Simulation summary

amorphous InGaZnO4 quenched at 270 K/ps, O atom (bonded to 2 In and 2 Zn; 3.78 Å from the defect) at interstitial H (charge -1; as H on metal; nearest metals In at 1.8 Å, Zn at 2.0 Å, Zn at 2.5 Å, Ga at 3.2 Å and Zn at 3.2 Å) by r²SCAN (remark: such values missed their lab check; a learned potential made the glass; usually not the lowest form at this charge; includes a lasting rearrangement of the glass) -> NQCC C_Q for ¹⁷O 4.47 MHz, asymmetry parameter η of the electric field gradient tensor 0.71